{"compound": "Ru6TaHf5", "space_group": "No. 71", "method": "PET-MAD-S 1.6 (machine-learned potential)", "modulus of rigidity (Hill average) [GPa]": 81.38, "Young's modulus E in the Hill approximation [GPa]": 207.8, "ν_H": 0.277, "polycrystalline P-wave velocity [km s⁻¹]": 4.367, "transverse sound velocity v_t of the polycrystalline aggregate [km s⁻¹]": 2.426, "elastic Debye temperature θ_D [K]": 314.0}